Q: What does HSE give for Sn on Hf's site next to interstitial Cu in monoclinic HfO2 (P21/c) (charge 0, spin 1/2, about C1 symmetry, nucleus: O with 1 Sn at 2.15 Å and 3 Hf at 2.15 to 2.23 Å, 2.15 Å from the atom with the most spin) (remark: this charge is never the stable one)?
A: The ¹⁷O principal hyperfine coupling constant (smallest in magnitude) is -35.4 MHz, the principal component of A(¹⁷O) with the second-largest magnitude is -35.5 MHz, the ¹⁷O principal hyperfine coupling constant (largest in magnitude) is -59.9 MHz and the core spin-polarisation contribution to A<sub>iso</sub>(¹⁷O) is 6.09 MHz.